r2SCAN run on BaTmCuFeO5 in P4mm finished: E_form = -2.46 eV atom⁻¹
r2SCAN run on chalcopyrite CdGeP2 in I-42d finished: density ρ = 4.57 g/cc, E_compound − E_competing phases = -18 meV per atom, cohesive energy of the solid = 3.10 eV atom⁻¹ [observed: density = 4.48 g/cm³ (chalcopyrite)]